Relaxed structures from a DFT study of a Si vacancy near the interface of HfO2 on Si(001)

They can include metastable forms and reference structures, such as a clean host or a free molecule. Learned potentials proposed many of the starting structures, and made any amorphous part.

A periodic cell (H4Hf39O90Si103, charge +2), relaxed in r2SCAN:
236
Lattice="10.8885 0 0 0 10.8885 0 -0.3885 -0.5417 31.6355" pbc="T T T"
O 1.255 4.109 0.228
O 1.154 9.305 0.157
Si 5.887 0.309 0.383
O 9.501 9.62 0.448
Si 2.386 2.935 0.537
Si 0.025 5.141 0.646
Si 2.374 8.239 0.642
O 4.49 10.428 0.659
Si 6.051 5.1 0.773
Si 7.672 3.294 0.888
Si 8.033 9.329 1.172
Si 0.044 9.886 1.258
Si 1.149 1.195 1.819
Si 4.069 4.103 1.852
Si 1.246 6.705 1.921
Si 6.978 7.067 1.881
Si 3.871 9.506 1.906
Si 6.751 1.522 2.11
Si 9.448 4.116 2.094
Si 2.686 5.412 3.24
Si 5.357 8.181 3.208
Si 0.073 8.316 3.172
Si 7.986 10.786 3.19
Si 2.643 0.066 3.293
Si 10.798 2.616 3.272
Si 5.284 2.795 3.364
Si 8.184 5.64 3.351
Si 9.447 1.217 4.568
Si 1.285 4.057 4.583
Si 6.748 4.173 4.612
Si 4.011 6.802 4.597
Si 9.526 7.019 4.621
Si 6.635 9.553 4.639
Si 3.966 1.413 4.692
Si 1.367 9.541 4.676
Si 8.086 2.685 5.896
Si -0.043 5.513 5.91
Si 5.329 0.03 6.013
Si 10.811 -0.035 5.998
Si 2.604 2.757 6.027
Si 5.366 5.471 5.996
Si 2.685 8.152 6.003
Si 8.066 8.248 5.984
Si 9.453 4.099 7.234
Si 1.246 1.37 7.345
Si 6.719 1.386 7.338
Si 6.73 6.845 7.328
Si 3.993 4.109 7.365
Si 1.295 6.803 7.355
Si 4.001 9.533 7.361
Si 9.424 9.55 7.381
Si 8.088 5.438 8.627
Si 2.61 -0.002 8.679
Si 8.063 0.024 8.727
Si 5.348 2.727 8.708
Si 10.781 2.759 8.663
Si 2.634 5.451 8.741
Si -0.107 8.154 8.702
Si 5.358 8.176 8.705
Si 3.952 1.351 10.048
Si 9.432 1.41 10.046
Si 6.729 4.117 10.017
Si 9.422 6.768 10.048
Si 1.265 9.528 10.04
Si 1.248 4.074 10.076
Si 4.01 6.816 10.082
Si 6.682 9.533 10.078
Si -0.079 0.03 11.373
Si 5.284 -0.005 11.423
Si 2.601 2.697 11.436
Si 8.075 2.78 11.39
Si -0.111 5.43 11.443
Si 5.363 5.42 11.419
Si 8.01 8.1 11.393
Si 2.618 8.173 11.409
Si 9.404 9.519 12.611
Si 6.632 1.459 12.669
Si 1.246 1.349 12.833
Si 3.992 4.052 12.772
Si 9.415 4.086 12.836
Si 6.677 6.745 12.845
Si 1.296 6.784 12.767
Si 3.932 9.512 12.823
Si 8.018 0.05 13.837
Si -0.156 8.169 13.978
Si 2.686 5.414 14.149
Si 2.593 -0.008 14.227
Si -0.086 2.743 14.204
Si 5.324 2.718 14.19
Si 5.251 8.091 14.166
Si 8.031 5.377 14.252
Si 6.704 9.597 15.179
Si 9.258 1.346 15.315
Si 9.508 6.782 15.428
Si 1.165 9.437 15.445
Si 4.012 1.315 15.613
Si 1.343 4.085 15.578
Si 6.635 4.04 15.689
Si 3.956 6.745 15.678
Si 8.137 8.342 16.442
Si 10.366 -0.259 16.533
Si 0.363 5.88 16.739
Si 2.007 7.637 16.683
Si 5.588 -0.029 16.794
Si 7.711 2.28 16.843
Si 2.959 2.96 16.948
Si 5.153 5.232 17.159
O 9.21 9.507 17.198
O 6.691 1.067 17.387
O 7.032 7.679 17.403
O 4.025 4.066 17.633
O 10.615 0.466 18.011
H 8.442 2.796 18.029
O 5.025 9.865 18.032
H 2.161 8.095 18.083
O -0.035 5.432 18.255
O 2.49 2.26 18.378
O 5.701 5.842 18.609
Hf 5.949 7.968 19.056
Hf 9.255 10.212 19.236
Hf 1.006 1.381 19.456
O 7.678 9.023 19.471
O 1.646 10.263 19.504
O 3.825 7.802 19.604
O 5.939 3.227 19.74
Hf 3.613 9.917 19.683
O 10.598 2.832 19.847
O 8.487 6.166 19.831
O 8.09 0.834 19.906
Hf 10.032 4.83 19.928
O 4.46 0.931 20.125
Hf 4.03 3.082 20.182
O 10.127 8.696 20.182
Hf 6.749 4.939 20.449
O 2.475 4.428 20.468
O 5.381 9.487 20.643
O 8.442 3.75 20.655
O 10.487 0.344 20.763
Hf 6.339 0.449 20.872
O 6.47 7.205 20.944
Hf 3.168 6.446 21.045
O 2.156 1.897 21.075
O 4.76 5.019 21.134
Hf 8.445 7.809 21.127
Hf 9.139 1.977 21.354
Hf 0.807 9.511 21.424
O 0.299 5.218 21.489
O 1.413 7.562 21.57
O 2.856 10.051 21.626
O 7.531 9.819 21.923
O 7.183 1.849 22.124
Hf 1.544 3.687 22.205
O 4.321 2.688 22.267
O 9.04 6.231 22.401
O 4.147 7.465 22.369
O 6.822 4.81 22.535
O 10.588 2.753 22.572
Hf 5.604 8.681 22.613
Hf 3.34 0.835 22.695
O 9.997 8.594 22.683
O 5.333 0.081 22.763
O 2.929 5.216 22.912
Hf 0.068 6.66 22.988
O 9.163 0.682 23.298
Hf 4.938 4.429 23.271
O 0.793 10.375 23.321
O 7.403 7.94 23.397
O 1.992 2.089 23.583
Hf 8.605 9.678 23.677
Hf 0.157 1.366 24.048
Hf 6.665 1.529 24.041
O 0.74 4.941 24.022
Hf 7.707 5.952 23.971
O 1.525 7.566 24.339
O 3.135 10.4 24.319
O 5.564 6.025 24.44
O 6.181 3.328 24.675
O 5.052 8.578 24.683
O 6.754 -0.293 24.944
Hf 2.534 5.803 24.914
O 9.829 6.649 24.851
O 4.694 1.391 24.989
O 3.623 4.085 25.076
O 8.52 4.443 25.101
Hf 1.531 9.467 25.1
O 0.197 2.763 25.496
O 8.193 1.699 25.57
Hf 4.682 10.34 25.629
Hf 10.431 4.674 25.739
O 8.848 9.44 25.672
O 0.689 0.305 25.781
O 7.455 6.801 25.989
Hf 5.494 7.2 26.124
Hf 4.329 2.822 26.462
O 1.311 5.489 26.491
O 3.544 6.682 26.497
Hf 7.52 3.46 26.61
Hf 9.192 7.554 26.58
O 3.011 9.293 26.578
Hf 7.87 0.071 26.756
O 0.182 8.614 26.782
O 5.639 4.425 26.879
O 6.068 9.158 27.006
O 6.388 1.804 27.207
Hf 0.315 1.76 27.306
O 9.575 3.266 27.274
O 2.342 2.671 27.354
O 4.1 0.538 27.479
O 9.809 5.851 27.487
O 9.707 0.293 27.718
Hf 2.121 6.455 28.09
O 5.894 6.948 28.402
O 8.781 8.583 28.412
Hf -0.216 9.523 28.448
Hf 2.93 9.905 28.435
O 1.25 0.09 28.537
O 7.627 4.295 28.591
O 7.121 -0.104 28.71
O 4.58 2.944 28.742
Hf 5.43 1.058 28.931
Hf 5.654 4.928 28.884
O 3.488 5.257 28.854
O 1.701 8.336 28.885
Hf 6.501 8.831 28.946
Hf 9.891 4.44 29.004
O 0.328 2.809 29.08
O 0.988 5.197 29.136
Hf 2.334 3.479 29.202
O 4.725 9.683 29.349
O 2.628 2.17 30.679
O 5.52 4.886 30.824
O 5.348 0.881 30.872
O 9.709 4.96 30.912
H 7.661 2.391 31.116
H 2.684 7.204 31.056
O 6.607 9.408 31.589

A periodic cell (H4Hf39O90Si103, charge +2), relaxed in r2SCAN:
236
Lattice="10.8885 0 0 0 10.8885 0 -0.3885 -0.5417 31.6355" pbc="T T T"
Si 8.907 9.761 0.017
Si 6.163 0.317 0.285
O 1.391 4.186 0.267
Si 2.541 3.007 0.542
Si 0.149 5.232 0.628
O 4.975 10.183 0.676
Si 6.235 5.109 0.769
Si 7.874 3.318 0.884
Si 1.992 9.125 0.927
O 1.096 10.561 1.16
Si 1.257 6.99 1.802
Si 1.567 1.153 1.867
Si 4.214 4.176 1.859
Si 4.074 9.534 1.924
Si 6.973 1.494 2.07
Si 9.639 4.121 2.127
Si 7.105 6.967 2.128
Si 8.855 8.826 2.132
Si 2.733 5.555 3.136
Si 0.057 2.516 3.219
Si 5.403 2.736 3.321
Si 5.412 8.135 3.29
Si 10.782 8.095 3.327
Si 8.122 10.799 3.342
Si 2.926 0.081 3.421
Si 8.285 5.467 3.51
Si 1.402 4.056 4.501
Si 9.569 1.245 4.648
Si 4.041 6.783 4.644
Si 1.348 9.545 4.586
Si 6.798 4.063 4.681
Si 6.699 9.525 4.701
Si 4.153 1.438 4.809
Si 9.568 6.815 4.859
Si 0.013 -0.049 6.038
Si 8.16 2.639 5.978
Si 2.7 2.787 6.022
Si 0.067 5.357 6.014
Si 5.409 5.428 6.015
Si 2.662 8.144 5.974
Si 5.434 -0.002 6.113
Si 8.114 8.196 6.061
Si 9.516 4.028 7.325
Si 6.816 1.339 7.428
Si 1.334 1.376 7.35
Si 4.056 4.095 7.415
Si 1.36 6.762 7.388
Si 6.754 6.806 7.371
Si 4.008 9.502 7.361
Si 9.497 9.522 7.411
Si 2.662 -0.011 8.698
Si -0.044 2.698 8.721
Si 5.408 2.696 8.746
Si 8.136 5.411 8.662
Si -0.054 8.112 8.727
Si 5.365 8.141 8.721
Si 8.144 -0.026 8.792
Si 2.697 5.434 8.788
Si 4 1.327 10.076
Si 9.495 1.365 10.106
Si 1.294 4.051 10.107
Si 6.776 4.093 10.051
Si 9.46 6.746 10.077
Si 4.051 6.795 10.131
Si 1.31 9.507 10.052
Si 6.71 9.494 10.094
Si -0.029 -0.015 11.415
Si 5.322 -0.035 11.444
Si 8.119 2.751 11.416
Si 8.035 8.067 11.416
Si 2.65 8.158 11.434
Si 2.643 2.672 11.461
Si -0.077 5.404 11.467
Si 5.406 5.394 11.45
Si 9.427 9.491 12.631
Si 6.66 1.438 12.685
Si 4.024 4.033 12.793
Si 1.319 6.769 12.784
Si 3.962 9.494 12.845
Si 1.285 1.325 12.857
Si 9.444 4.065 12.858
Si 6.708 6.72 12.875
Si 8.04 0.027 13.849
Si -0.139 8.145 13.998
Si 2.622 -0.03 14.25
Si -0.062 2.718 14.215
Si 5.35 2.698 14.205
Si 2.706 5.397 14.157
Si 5.274 8.069 14.182
Si 8.055 5.35 14.276
Si 6.716 9.583 15.188
Si 9.272 1.331 15.321
Si 9.518 6.766 15.445
Si 1.179 9.422 15.459
Si 4.028 1.306 15.625
Si 1.354 4.073 15.578
Si 6.647 4.023 15.709
Si 3.967 6.73 15.685
Si 10.371 -0.275 16.539
Si 8.139 8.324 16.454
Si 0.373 5.866 16.742
Si 2.015 7.619 16.689
Si 5.593 -0.041 16.799
Si 7.725 2.264 16.853
Si 2.955 2.948 16.947
Si 5.15 5.219 17.164
O 9.216 9.49 17.196
O 6.708 1.046 17.389
O 7.021 7.66 17.398
O 4.018 4.056 17.629
O 10.596 0.469 18.007
H 8.46 2.778 18.035
O 5.008 9.856 18.022
H 2.154 8.07 18.09
O -0.035 5.422 18.252
O 2.463 2.254 18.366
O 5.679 5.843 18.607
Hf 5.92 7.969 19.046
Hf 9.229 10.22 19.228
O 7.647 9.034 19.446
Hf 0.981 1.386 19.457
O 1.614 10.264 19.491
O 3.796 7.805 19.587
O 5.914 3.241 19.725
Hf 3.579 9.924 19.68
O 10.569 2.835 19.835
O 8.464 6.172 19.811
O 8.065 0.848 19.887
Hf 10.003 4.834 19.917
O 4.434 0.935 20.093
Hf 4.009 3.091 20.178
O 10.102 8.701 20.16
O 2.446 4.429 20.45
Hf 6.725 4.948 20.454
O 8.414 3.759 20.648
O 5.348 9.486 20.623
O 10.455 0.349 20.755
Hf 6.311 0.447 20.844
O 6.445 7.209 20.927
Hf 3.131 6.451 21.03
O 2.131 1.903 21.068
O 4.728 5.025 21.123
Hf 8.419 7.817 21.109
Hf 9.098 1.983 21.344
Hf 0.771 9.519 21.42
O 0.271 5.232 21.466
O 1.384 7.573 21.569
O 2.815 10.072 21.619
O 7.507 9.833 21.886
O 7.128 1.861 22.092
Hf 1.506 3.698 22.191
O 4.291 2.7 22.253
O 4.121 7.466 22.34
O 9.003 6.238 22.383
O 6.794 4.817 22.535
O 10.551 2.765 22.553
O 9.957 8.594 22.644
Hf 5.574 8.689 22.594
O 5.294 0.075 22.733
Hf 3.309 0.857 22.694
O 2.885 5.228 22.893
Hf 0.024 6.668 22.974
O 9.103 0.721 23.269
Hf 4.905 4.447 23.261
O 0.696 10.381 23.324
O 7.378 7.968 23.372
O 1.941 2.095 23.572
Hf 8.588 9.698 23.644
Hf 0.101 1.385 24.034
Hf 6.61 1.537 24.006
O 0.686 4.946 23.994
Hf 7.678 5.987 23.974
O 3.028 10.398 24.285
O 5.547 6.039 24.411
O 1.445 7.586 24.359
O 4.984 8.586 24.63
O 6.109 3.323 24.669
O 9.784 6.664 24.837
O 6.717 -0.298 24.897
O 4.616 1.387 24.895
Hf 2.475 5.803 24.897
O 3.583 4.098 25.054
O 8.454 4.465 25.106
Hf 1.448 9.488 25.109
O 8.139 1.721 25.544
O 0.151 2.785 25.472
O 8.91 9.497 25.623
Hf 4.587 10.345 25.581
Hf 10.38 4.702 25.727
O 0.598 0.315 25.8
O 7.424 6.884 25.962
Hf 5.456 7.21 26.086
Hf 4.313 2.814 26.419
O 1.251 5.498 26.459
O 3.515 6.66 26.458
O 2.922 9.312 26.527
Hf 7.476 3.469 26.606
Hf 9.209 7.599 26.602
Hf 7.787 0.08 26.684
O 5.614 4.451 26.865
O 5.892 9.182 26.934
O 6.275 1.83 27.125
O 0.095 8.59 27.129
Hf 0.277 1.802 27.282
O 2.284 2.678 27.337
O 9.562 3.296 27.259
O 4.021 0.578 27.391
O 9.737 5.86 27.491
O 9.557 0.442 27.729
Hf 2.159 6.438 28.073
O 8.445 8.668 28.238
O 5.809 6.956 28.373
Hf 2.834 9.907 28.402
O 1.116 0.039 28.61
O 7.018 -0.038 28.602
O 7.589 4.27 28.59
Hf 10.333 9.757 28.632
O 4.538 2.962 28.718
Hf 6.393 8.864 28.834
Hf 5.34 1.058 28.895
Hf 5.623 4.934 28.874
O 3.48 5.228 28.891
Hf 9.883 4.445 28.997
O 2.151 8.178 28.985
O 0.291 2.795 29.096
O 0.965 5.183 29.107
Hf 2.305 3.475 29.183
O 4.657 9.853 29.323
O 9.632 9.495 30.573
O 2.683 2.18 30.663
O 5.645 4.952 30.846
O 5.446 0.942 30.88
O 9.747 4.953 30.93
H 7.868 2.384 31.126
H 1.711 8.486 31.095
O 6.985 9.588 31.137

A periodic cell (H4Hf39O90Si103, charge +1, net moment 1 μB), relaxed in r2SCAN:
236
Lattice="10.8885 0 0 0 10.8885 0 -0.3885 -0.5417 31.6355" pbc="T T T"
O 7.175 9.965 0.07
O 1.236 4.161 0.27
Si 5.966 0.245 0.412
Si 0.299 10.092 0.428
Si 2.401 3.018 0.55
O 4.595 10.29 0.649
Si 10.871 5.168 0.658
Si 6.063 5.138 0.791
Si 2.052 8.471 0.772
O 9.708 9.419 0.782
Si 7.629 3.288 0.919
Si 8.165 9.31 1.317
Si 1.177 1.215 1.703
Si 4.054 4.17 1.878
Si 3.827 9.491 1.893
Si 1.078 6.779 1.983
Si 6.994 7.075 1.952
Si 9.414 4.11 2.107
Si 6.708 1.517 2.155
Si 10.771 2.572 3.221
Si 2.6 5.453 3.24
Si 5.293 8.15 3.217
Si 2.582 0.061 3.252
Si 7.968 10.786 3.253
Si 5.209 2.781 3.384
Si 8.124 5.574 3.414
Si 10.754 8.065 3.488
Si 9.421 1.222 4.59
Si 1.236 4.021 4.569
Si 3.945 6.795 4.62
Si 1.254 9.54 4.64
Si 3.89 1.376 4.701
Si 6.676 4.128 4.65
Si 6.583 9.519 4.651
Si 9.401 6.82 4.864
Si 8.039 2.658 5.924
Si 5.27 -0.002 6.021
Si 10.758 -0.045 6.023
Si 2.548 2.733 6.036
Si 10.803 5.366 6.027
Si 5.297 5.451 6.018
Si 2.6 8.154 5.993
Si 7.966 8.206 6.059
Si 9.393 4.01 7.326
Si 1.197 1.349 7.37
Si 6.667 1.349 7.35
Si 3.935 4.082 7.382
Si 1.247 6.773 7.369
Si 6.642 6.81 7.386
Si 3.935 9.506 7.371
Si 9.37 9.523 7.398
Si 2.565 -0.022 8.697
Si 8.012 -0.005 8.747
Si 5.302 2.702 8.718
Si 10.733 2.694 8.728
Si 8.035 5.41 8.661
Si 10.733 8.126 8.715
Si 5.279 8.151 8.739
Si 2.589 5.431 8.762
Si 6.681 4.086 10.041
Si 3.911 1.329 10.063
Si 9.382 1.356 10.092
Si 1.203 4.05 10.097
Si 9.376 6.745 10.067
Si 3.955 6.786 10.117
Si 1.221 9.501 10.052
Si 6.631 9.505 10.094
Si -0.116 -0.011 11.403
Si 5.246 -0.023 11.438
Si 8.036 2.756 11.411
Si 5.325 5.397 11.441
Si 7.967 8.079 11.409
Si 2.572 8.153 11.43
Si 2.566 2.678 11.451
Si 10.738 5.411 11.459
Si 9.367 9.488 12.635
Si 6.596 1.438 12.685
Si 1.214 1.327 12.845
Si 3.957 4.03 12.789
Si 9.38 4.067 12.849
Si 1.257 6.763 12.784
Si 3.899 9.493 12.834
Si 6.643 6.725 12.861
Si 7.992 0.037 13.848
Si 10.702 8.146 13.999
Si 2.569 -0.023 14.237
Si -0.113 2.728 14.212
Si 5.298 2.704 14.202
Si 2.657 5.4 14.159
Si 5.224 8.08 14.178
Si 8.005 5.362 14.265
Si 6.685 9.582 15.186
Si 9.235 1.333 15.323
Si 9.484 6.76 15.447
Si 1.144 9.419 15.451
Si 3.991 1.3 15.617
Si 1.32 4.068 15.584
Si 6.612 4.027 15.697
Si 3.932 6.732 15.684
Si 8.125 8.335 16.45
Si 10.356 -0.266 16.536
Si 0.348 5.864 16.746
Si 1.985 7.621 16.693
Si 5.572 -0.038 16.796
Si 7.694 2.273 16.851
Si 2.945 2.95 16.945
Si 5.137 5.228 17.162
O 9.201 9.499 17.195
O 6.671 1.062 17.387
O 7.013 7.666 17.395
O 4.01 4.06 17.62
O 10.619 0.457 18.008
H 8.429 2.791 18.03
O 5.014 9.855 18.025
H 2.135 8.066 18.096
O -0.032 5.422 18.264
O 2.481 2.245 18.365
O 5.683 5.842 18.605
Hf 5.949 7.965 19.061
Hf 9.263 10.207 19.237
Hf 1.016 1.38 19.466
O 7.687 9.018 19.451
O 1.656 10.261 19.5
O 3.832 7.806 19.597
O 5.957 3.239 19.716
Hf 3.621 9.924 19.692
O 10.604 2.834 19.83
O 8.492 6.165 19.811
O 8.105 0.841 19.889
Hf 10.041 4.836 19.947
O 4.485 0.932 20.105
Hf 4.06 3.081 20.197
O 10.142 8.693 20.173
O 2.507 4.424 20.459
Hf 6.77 4.943 20.45
O 5.397 9.485 20.63
O 8.456 3.751 20.655
O 10.496 0.341 20.761
Hf 6.359 0.445 20.863
O 6.485 7.203 20.935
Hf 3.189 6.444 21.044
O 2.175 1.896 21.069
O 4.789 5.017 21.135
Hf 8.463 7.812 21.126
Hf 9.155 1.976 21.348
Hf 0.822 9.514 21.432
O 0.345 5.224 21.475
O 1.443 7.57 21.554
O 2.871 10.062 21.628
O 7.564 9.829 21.889
O 7.19 1.859 22.103
Hf 1.575 3.691 22.207
O 4.345 2.69 22.263
O 9.08 6.228 22.365
O 4.172 7.469 22.357
O -0.275 2.761 22.548
O 6.862 4.818 22.53
Hf 5.635 8.68 22.602
Hf 3.367 0.833 22.715
O 10.023 8.595 22.662
O 5.359 0.066 22.752
O 2.966 5.22 22.902
Hf 0.105 6.666 22.977
O 9.17 0.709 23.266
Hf 4.981 4.435 23.275
O 0.795 10.371 23.325
O 7.455 7.953 23.35
O 2.013 2.092 23.576
Hf 8.642 9.696 23.66
Hf 0.173 1.368 24.035
Hf 6.715 1.543 24.033
O 0.777 4.945 23.998
Hf 7.762 5.975 23.97
O 1.559 7.575 24.32
O 3.138 10.409 24.319
O 5.63 6.035 24.425
O 6.213 3.333 24.673
O 5.104 8.584 24.652
O 9.868 6.652 24.816
O 6.821 -0.286 24.917
O 4.736 1.397 24.944
Hf 2.572 5.809 24.903
O 3.679 4.097 25.061
O 8.547 4.459 25.094
Hf 1.533 9.454 25.149
O 8.245 1.728 25.546
O 0.235 2.79 25.461
O 8.97 9.503 25.634
Hf 4.716 10.348 25.592
Hf 10.464 4.701 25.723
O 0.686 0.319 25.757
O 7.533 6.882 25.946
Hf 5.563 7.203 26.109
Hf 4.402 2.824 26.451
O 1.347 5.497 26.468
O 3.593 6.693 26.461
O 3.079 9.304 26.542
Hf 7.573 3.479 26.618
Hf 9.318 7.618 26.581
Hf 7.932 0.1 26.736
O 0.286 8.567 26.828
O 5.694 4.45 26.873
O 6.101 9.171 26.955
O 6.438 1.828 27.187
Hf 0.393 1.807 27.27
O 2.417 2.715 27.32
O 9.635 3.319 27.255
O 4.187 0.567 27.433
O 9.847 5.883 27.479
O 9.722 0.431 27.719
Hf 2.175 6.497 28.058
O 8.727 8.664 28.302
O 1.359 0.156 28.384
O 5.947 6.95 28.366
Hf 2.998 9.914 28.401
Hf -0.218 9.713 28.533
O 7.67 4.3 28.594
O 7.173 -0.067 28.681
O 4.642 2.956 28.747
O 3.546 5.289 28.832
Hf 5.486 1.047 28.938
Hf 5.701 4.936 28.888
O 1.91 8.33 28.89
Hf 6.585 8.837 28.856
Hf 9.962 4.473 28.992
O 0.399 2.849 29.053
O 1.044 5.237 29.13
Hf 2.399 3.524 29.172
O 4.815 9.727 29.303
O -0.228 9.844 30.47
O 2.667 2.276 30.699
O 5.55 4.925 30.839
O 5.413 0.807 30.886
O 9.704 4.974 30.902
H 2.176 7.417 31.108
H 7.62 2.379 31.152

A periodic cell (H4Hf39O90Si103), relaxed in r2SCAN:
236
Lattice="10.8885 0 0 0 10.8885 0 -0.3885 -0.5417 31.6355" pbc="T T T"
O 1.213 4.137 0.37
Si 5.587 10.106 0.446
Si 2.418 3.023 0.558
Si 7.497 3.066 0.695
Si 10.847 5.153 0.682
Si 2.211 8.327 0.705
Si 5.944 5.02 0.827
O 7.675 7.496 1.273
Si 1.348 1.207 1.714
Si 6.775 0.986 1.762
Si 4.024 4.078 1.88
Si 3.932 9.336 1.932
Si 9.33 3.906 1.968
Si 0.969 6.85 1.981
Si 6.808 6.541 2.36
Si 10.759 2.452 3.149
Si 2.656 -0.052 3.237
Si 5.365 2.506 3.189
Si 2.549 5.437 3.236
Si 8.283 10.545 3.224
Si 10.493 8.308 3.315
Si 5.277 8.004 3.367
Si 8.217 5.233 3.565
Si 1.227 3.932 4.504
Si 9.426 1.171 4.61
Si 3.983 1.269 4.633
Si 6.724 9.405 4.597
Si 1.215 9.478 4.587
Si 6.67 3.865 4.662
Si 3.893 6.678 4.699
Si 9.473 6.773 4.768
Si 2.591 2.64 5.945
Si 5.364 -0.098 5.958
Si 10.785 -0.101 6.021
Si 8.059 2.539 5.99
Si -0.035 5.321 5.977
Si 5.296 5.289 5.988
Si 2.549 8.087 5.987
Si 8.012 8.068 6.045
Si 1.243 1.291 7.331
Si 9.42 3.977 7.29
Si 6.649 6.689 7.338
Si 3.961 9.44 7.3
Si 6.696 1.223 7.376
Si 3.937 3.966 7.364
Si 1.259 6.694 7.38
Si 9.402 9.427 7.374
Si 8.056 5.345 8.645
Si 2.61 -0.081 8.653
Si 8.047 -0.116 8.75
Si 5.319 2.607 8.706
Si 10.77 2.648 8.682
Si 2.615 5.347 8.747
Si 5.291 8.065 8.678
Si 10.752 8.051 8.715
Si 9.415 1.298 10.049
Si 6.698 4.017 10.01
Si 1.257 9.447 10.013
Si 3.929 1.255 10.054
Si 1.218 3.988 10.082
Si 3.977 6.723 10.084
Si 9.383 6.686 10.06
Si 6.637 9.412 10.068
Si -0.082 -0.061 11.366
Si 5.265 -0.099 11.418
Si 2.583 2.618 11.431
Si 8.059 2.695 11.375
Si 5.352 5.345 11.409
Si -0.134 5.357 11.442
Si 7.982 8.021 11.402
Si 2.599 8.104 11.397
Si 6.613 1.381 12.648
Si 9.39 9.449 12.605
Si 3.971 3.991 12.747
Si 1.267 6.735 12.75
Si 1.231 1.272 12.825
Si 9.394 4.012 12.824
Si 6.657 6.677 12.845
Si 3.911 9.437 12.824
Si 8.022 0.004 13.819
Si -0.167 8.118 13.985
Si 2.675 5.38 14.104
Si 2.575 -0.074 14.227
Si -0.094 2.68 14.185
Si 5.305 2.66 14.152
Si 8.028 5.326 14.235
Si 5.25 8.042 14.168
Si 6.708 9.567 15.161
Si 9.264 1.285 15.309
Si 9.488 6.741 15.425
Si 1.33 4.068 15.516
Si 1.143 9.391 15.468
Si 3.987 1.283 15.583
Si 6.619 3.992 15.631
Si 3.938 6.693 15.652
Si 8.131 8.316 16.446
Si 10.333 10.571 16.578
Si 0.353 5.839 16.716
Si 2 7.581 16.68
Si 5.582 -0.028 16.75
Si 7.717 2.268 16.798
Si 2.921 2.95 16.887
Si 5.154 5.183 17.108
O 9.188 9.46 17.212
O 6.674 1.08 17.339
O 6.973 7.607 17.302
O 4.043 3.996 17.591
O 10.551 0.434 18.029
H 8.426 2.811 17.981
O 5.016 9.884 17.954
H 2.169 7.988 18.091
O -0.017 5.4 18.222
O 2.324 2.345 18.28
O 5.722 5.759 18.531
Hf 5.961 8.014 18.993
O 7.684 8.999 19.348
Hf 9.171 10.273 19.321
Hf 0.955 1.429 19.447
O 3.908 7.946 19.549
O 1.665 10.338 19.518
Hf 3.672 10.048 19.695
O 10.532 2.868 19.766
O 8.546 6.17 19.797
O 8.04 0.961 19.884
O 4.293 1.121 19.883
O 5.94 3.061 20.014
Hf 10.081 4.887 19.959
Hf 3.891 3.229 20.137
O 10.092 8.782 20.278
O 2.453 4.618 20.428
Hf 6.811 4.997 20.427
O 5.489 9.81 20.618
O 8.471 3.811 20.653
O 6.497 7.163 20.721
O 10.453 0.417 20.771
Hf 6.198 1.008 20.757
O 2.048 2.025 21.042
O 4.787 5.12 21.018
Hf 3.314 6.693 21.107
Hf 8.362 7.883 21.141
Hf 9.183 2.049 21.384
O 0.335 5.334 21.509
O 1.506 7.699 21.53
Hf 0.842 9.632 21.45
O 2.937 10.11 21.615
O 7.711 9.889 21.797
O 7.279 1.998 22.198
O 3.999 2.957 22.182
Hf 1.651 3.877 22.248
O 4.42 7.728 22.303
O 9.124 6.385 22.375
O -0.247 2.91 22.534
O 6.873 4.961 22.485
O 5.199 0.541 22.618
Hf 3.159 0.931 22.704
Hf 5.71 9.182 22.705
O 10.219 8.778 22.834
O 2.981 5.534 22.87
Hf 0.15 6.815 22.961
Hf 4.95 4.615 23.147
O 1.049 -0.129 23.199
O 7.406 7.999 23.212
O 9.219 0.853 23.375
O 2.03 2.347 23.664
Hf 8.65 9.822 23.658
O 0.838 5.101 24.043
Hf 7.832 6.052 23.987
Hf 6.792 1.526 24.117
Hf 0.2 1.583 24.074
O 1.618 7.804 24.296
O 6.746 10.417 24.274
O 5.806 3.25 24.396
O 3.239 -0.11 24.486
O 5.719 6.028 24.481
O 4.94 8.716 24.718
O 9.909 6.689 24.8
O 3.605 4.346 24.931
Hf 2.559 6.088 24.933
Hf 1.582 9.65 25.245
O 8.503 4.475 25.259
O 0.292 2.944 25.576
O 0.622 0.467 25.75
O 5.219 1.301 25.69
O 8.829 9.673 25.655
O 8.015 1.627 25.761
Hf 10.526 4.877 25.777
O 7.63 7.101 25.797
Hf 4.601 10.319 25.937
Hf 5.658 7.324 26.013
Hf 4.437 3.097 26.14
O 3.684 6.851 26.45
Hf 9.378 7.817 26.532
O 1.425 5.729 26.556
O 0.287 8.78 26.632
O 2.927 9.576 26.75
Hf 7.802 3.382 26.928
O 5.843 4.187 27.029
O 6.171 9.298 26.959
Hf 8.007 -0.051 27.237
Hf 0.444 1.842 27.368
O 2.806 2.797 27.386
O 9.777 3.452 27.411
O 9.911 6.062 27.503
O 9.765 0.612 27.897
O 7.021 1.772 27.991
O 6.062 6.827 28.031
O 8.913 8.968 28.136
O 4.445 0.32 28.172
Hf 2.501 6.794 28.172
O 1.367 0.257 28.386
Hf -0.118 9.722 28.606
O 7.819 4.447 28.758
O 3.79 5.352 28.857
O 1.508 8.456 28.91
O 0.655 3.045 29.033
Hf 10.261 4.716 29.016
Hf 5.899 5.008 28.97
O 4.061 8.264 28.951
Hf 6.045 8.715 28.954
Hf 2.967 10.005 29.048
O 7.074 -0.383 29.085
Hf 2.634 3.656 29.192
O 1.316 5.428 29.2
Hf 5.737 1.18 29.372
O 5.036 3.118 29.461
O 7.157 7.698 30.287
O 4.997 10.208 30.546
O -0.328 9.845 30.588
O 2.734 2.369 30.737
H 7.495 2.288 30.877
O 9.79 5.037 30.91
O 2.302 10.319 30.898
O 5.713 5.691 31.172
H 2.467 7.106 31.177
Si 6.378 7.322 31.615
Si 0.91 9.869 31.631
